PET-OMAD-S (machine-learned potential) run on scheelite-type calcium molybdate, -1.5% uniaxial strain along [110] finished: lowest optical phonon at the zone centre (negative if imaginary) = 102.7 cm⁻¹
PET-OMat-S (machine-learned potential) run on Co1 La1 Ni1 P2 in #119, +1% biaxial strain in the (001) plane finished: lowest optical phonon at the zone centre (negative if imaginary) = 113.8 cm⁻¹
GGA-PBEsol run on Nb1 Pt2 Zn1 in #123 finished: lowest optical phonon at the zone centre (negative if imaginary) = 91.40 cm⁻¹
HSE06 hybrid DFT run on BaGaAlSe4 in P4/nbm, -0.75% biaxial strain in the (001) plane finished: lowest optical phonon at the zone centre (negative if imaginary) = 35.23 cm⁻¹
MACE-MPA-0 (machine-learned potential) run on Al1 As3 In4 Sb2 in #160 finished: lowest optical phonon at the zone centre (negative if imaginary) = 26.86 cm⁻¹
GFN1-xTB (tight binding) run on wurtzite SiGe in #186, +3.6% shear strain between [11-20] and [0001] finished: lowest optical phonon at the zone centre (negative if imaginary) = 62.32 cm⁻¹
GGA-PBEsol run on BAlAs2 in Pmm2, -1.5% biaxial strain in the (001) plane finished: lowest optical phonon at the zone centre (negative if imaginary) = 58.58 cm⁻¹
GGA-PBEsol run on In1 Nb1 Ti2 in #225 finished: lowest optical phonon at the zone centre (negative if imaginary) = 159.9 cm⁻¹, electron-phonon coupling constant λ = 0.397, electrons' mean free path at 300 K = 4.040 nm
r2SCAN meta-GGA run on As6 Ga7 P1 in #119 finished: lowest optical phonon at the zone centre (negative if imaginary) = 51.21 cm⁻¹
GGA-PBEsol run on CsCl-type ruthenium monosilicide in #221, -1.2% uniaxial strain along [111] finished: lowest optical phonon at the zone centre (negative if imaginary) = 228.7 cm⁻¹
AM05 run on Cd2 Te5 Zn3 in #119 finished: lowest optical phonon at the zone centre (negative if imaginary) = 36.23 cm⁻¹
rVV10 run on C1 Se2 V2 in #166, on the lattice of Nb2CSe2 finished: lowest optical phonon at the zone centre (negative if imaginary) = 90.20 cm⁻¹
PET-OMat-S (machine-learned potential) run on CsNaCdSe2 in I-4m2 finished: lowest optical phonon at the zone centre (negative if imaginary) = 33.69 cm⁻¹
r2SCAN meta-GGA run on Ag1 Cu1 P1 S4 in #82, -1.5% biaxial strain in the (001) plane finished: lowest optical phonon at the zone centre (negative if imaginary) = 49.10 cm⁻¹
GAM run on Cd1 Pb1 Se4 Sn2 in #10 finished: lowest optical phonon at the zone centre (negative if imaginary) = -61.44 cm⁻¹
r2SCAN meta-GGA run on YAgTe2 in P-421m finished: lowest optical phonon at the zone centre (negative if imaginary) = 39.60 cm⁻¹, mean lattice thermal conductivity at 300 K = 1.021 W/(m K), lattice thermal conductivity across the c axis at 300 K = 1.018 W/(m K), lattice thermal conductivity along the c axis at 300 K = 1.029 W/(m K), mean lattice thermal conductivity at 300 K with a single isotope of each element = 1.023 W/(m K)
GGA-PBEsol run on Al1 Ca2 F8 in #12, +1.5% shear strain between [100] and [010] finished: lowest optical phonon at the zone centre (negative if imaginary) = 99.76 cm⁻¹
GGA-PBEsol run on P2 Rh1 Sc6 in #189 finished: lowest optical phonon at the zone centre (negative if imaginary) = 70.98 cm⁻¹
GGA-PBEsol run on MoGeAs in P4/nmm finished: lowest optical phonon at the zone centre (negative if imaginary) = 122.4 cm⁻¹
PET-OMAD-S (machine-learned potential) run on Ga1 Sn1 Ti4 in #187 finished: lowest optical phonon at the zone centre (negative if imaginary) = 79.30 cm⁻¹
HSE06 hybrid DFT run on Ge2 Hf1 Ti3 in #107 finished: lowest optical phonon at the zone centre (negative if imaginary) = 106.4 cm⁻¹
PET-OMat-S (machine-learned potential) run on Co1 Ir3 Sb4 Te4 in #146 finished: lowest optical phonon at the zone centre (negative if imaginary) = 88.81 cm⁻¹
HSE06 hybrid DFT run on Pd3 Rh1 in #221, on the lattice of Pd3Ag finished: lowest optical phonon at the zone centre (negative if imaginary) = 136.6 cm⁻¹
r2SCAN meta-GGA run on Al3 Ga3 P4 Sb2 in #25 finished: lowest optical phonon at the zone centre (negative if imaginary) = 55.57 cm⁻¹, mean lattice thermal conductivity at 300 K = 23.23 W/(m K), mean lattice thermal conductivity at 300 K with a single isotope of each element = 23.70 W/(m K)
GGA-PBEsol run on Ag2 Pb1 S4 Zn1 in #82 finished: lowest optical phonon at the zone centre (negative if imaginary) = 33.90 cm⁻¹
r2SCAN meta-GGA run on thorium nitride fluoride in #166 finished: lowest optical phonon at the zone centre (negative if imaginary) = 99.24 cm⁻¹
GGA-PBEsol run on R-niobium(V) oxide, -1% uniaxial strain along [001] finished: lowest optical phonon at the zone centre (negative if imaginary) = 114.2 cm⁻¹, mean electronic relative permittivity = 5.399, long-wavelength refractive index (mean over directions) = 2.324; vs measured: unstrained Nb2O5 (B, C2/c): refractive index = 2.64 (at 632.8 nm)
rVV10 run on NbWS2Te2 in P-6m2, on the lattice of TiWS2Te2 finished: lowest optical phonon at the zone centre (negative if imaginary) = 27.90 cm⁻¹
r2SCAN meta-GGA run on Ge1 Si3 Sn4 in #25 finished: lowest optical phonon at the zone centre (negative if imaginary) = 44.89 cm⁻¹
DFT-LDA run on Ga3 Ti1 V2 in #65 finished: lowest optical phonon at the zone centre (negative if imaginary) = 173.4 cm⁻¹
GGA-PBEsol run on Au1 Se2 Y1 in #166 finished: lowest optical phonon at the zone centre (negative if imaginary) = 50.00 cm⁻¹, mean electronic relative permittivity = 7.025, long-wavelength refractive index (mean over directions) = 2.650, birefringence (extraordinary less ordinary index) = 0.497
r2SCAN meta-GGA run on BaCaBiSbO6 in R3 finished: lowest optical phonon at the zone centre (negative if imaginary) = 103.1 cm⁻¹, mean electronic relative permittivity = 4.740, long-wavelength refractive index (mean over directions) = 2.177, birefringence (extraordinary less ordinary index) = -0.083